* inverse perovskite La3InO: DFT-HSE06 density of states N(E) averaged over approximately EF ± 0.2 eV 0.325 states/eV per atom
* CoPt2Pd2 (No. 139), at 10 GPa: v2-sregTM density of states N(E) averaged over approximately EF ± 0.2 eV 1.165 states/eV per atom, spin polarization near EF -21.07 %, max. atomic spin moment ms 2.006 μB
* NiZn7 (Fm-3m), -1.2% biaxial strain in the (111) plane: r²SCAN-L density of states N(E) averaged over approximately EF ± 0.2 eV 0.257 states/eV per atom
* In2GaTe2S (No. 99), at 3 GPa: DFT (LDA) density of states N(E) averaged over approximately EF ± 0.2 eV 0.425 states/eV per atom
* FeS (No. 194), on the lattice of VS: PBEsol+SOC density of states N(E) averaged over approximately EF ± 0.2 eV 1.143 states/eV per atom, max. atomic spin moment ms 2.124 μB, magnitude of the largest atomic orbital magnetic moment 0.045 μB [experiment: unstrained FeS (NiAs type, P63/mmc): ordered moment = 4 μB (for Fe)]
* Nb4VC4 (No. 87): DFT-r2SCAN density of states N(E) averaged over approximately EF ± 0.2 eV 0.414 states/eV per atom
* Mn4NiC2As (No. 187): DFT-PBEsol density of states N(E) averaged over approximately EF ± 0.2 eV 0.732 states/eV per atom, spin polarization near EF -10.33 %, Voigt–Reuss–Hill shear modulus 82.21 GPa, E_Hill 213.5 GPa, second-order elastic constant C11 272.0 GPa, second-order elastic constant C12 90.03 GPa
* BaAu2Al2 (No. 12), at 0.5 GPa: DFT (LDA) density of states N(E) averaged over approximately EF ± 0.2 eV 0.646 states/eV per atom